At the r2SCAN+U level, pyroxmangite (manganese metasilicate) shows a nearest neighbours (Si–O) of 1.60 Å and a nearest neighbours (Mn–O) of 1.99 Å.
At the r2SCAN meta-GGA level, a neutral oxygen vacancy defect (VO) in gadolinium niobate in C2/c (at (0.24, 0.47, 0.2), Wyckoff 8f, μ_O at the O-rich limit) shows a unrelaxed formation energy of 6.21 eV and a change of net moment of 0.0 μB.